Computed values

We ran r2SCAN+rVV10 on triclinic CsSnSeS2 (P-1, no. 2) and found that its density is 4.22 g/cm³, its energy above competing phases is -2 meV/atom and its cohesive energy is 3.48 eV/atom. We ran r2SCAN on tetragonal SrNb4O6 (P4/mmm, no. 123) and found that its density is 6.52 g/cm³, its energy above competing phases is 12 meV/atom, its cohesive energy is 6.69 eV/atom and its states at Fermi level is 0.21 per eV per atom. When β-trimagnesium diarsenide (P-3m1, no. 164) is calculated with r2SCAN, the density is 3.49 g/cm³, the energy above competing phases is 31 meV/atom and the cohesive energy is 2.94 eV/atom. Experiment gives Mg3As2 (phase not stated) a density of 3.148 g/cm³ (298 K). We ran r2SCAN+rVV10 on Sb8Se9S3 (P-1) and found that its density is 5.44 g/cm³, its energy above competing phases is 3 meV/atom and its cohesive energy is 3.09 eV/atom. When tetragonal MnTl3 (P42/mnm, no. 136) is calculated with r2SCAN, the density is 10.39 g/cm³, the energy above competing phases is 154 meV/atom, the cohesive energy is 2.22 eV/atom and the states at Fermi level is 0.54 per eV per atom. We ran r2SCAN on rhombohedral Bi3ScO6 (R-3, no. 148) and found that its density is 8.33 g/cm³, its energy above competing phases is 106 meV/atom and its cohesive energy is 4.61 eV/atom. When monoclinic RaPd3P2 (C2/m, no. 12) is calculated with r2SCAN, the density is 8.77 g/cm³, the energy above competing phases is 82 meV/atom, the cohesive energy is 4.11 eV/atom and the states at Fermi level is 0.41 per eV per atom. When Al2(CN2)3 (R-3c) is calculated with r2SCAN, the density is 2.47 g/cm³, the energy above competing phases is 70 meV/atom and the cohesive energy is 5.87 eV/atom. We ran r2SCAN on cubic MgRh2Sb (Fm-3m, no. 225) and found that its density is 9.30 g/cm³, its energy above competing phases is 67 meV/atom, its cohesive energy is 4.33 eV/atom and its states at Fermi level is 0.54 per eV per atom. We ran r2SCAN+U on monoclinic NiTeO4 (P21/c, no. 14) and found that its density is 6.29 g/cm³ and its energy above competing phases is -55 meV/atom. When MnSbO3 (Pnma) is calculated with r2SCAN+U, the density is 4.95 g/cm³ and the energy above competing phases is 158 meV/atom. We ran r2SCAN+rVV10 on CuAlGeSe4 (I-4) and found that its density is 4.95 g/cm³, its energy above competing phases is -13 meV/atom and its cohesive energy is 3.81 eV/atom. Experiment gives CuAlGeSe4 (tetragonal) a density of 4.76 g/cm³ (calculated from lattice parameters, X-ray). We ran r2SCAN on orthorhombic Fe2MnGa (Immm, no. 71) and found that its density is 7.67 g/cm³, its energy above competing phases is 77 meV/atom, its cohesive energy is 3.91 eV/atom and its states at Fermi level is 0.60 per eV per atom. When orthorhombic Nb2VSnH (Ama2, no. 40) is calculated with r2SCAN, the density is 8.12 g/cm³, the energy above competing phases is 25 meV/atom, the cohesive energy is 4.87 eV/atom and the states at Fermi level is 0.28 per eV per atom. We ran PBEsol on tetragonal LaNi2P2 (I4/mmm, no. 139) and found that its density is 7.08 g/cm³ and its states at Fermi level is 0.38 per eV per atom. We ran r2SCAN on LaCrGe3 (P63/mmc) and found that its density is 6.86 g/cm³, its energy above competing phases is 4 meV/atom, its cohesive energy is 4.31 eV/atom and its states at Fermi level is 0.27 per eV per atom.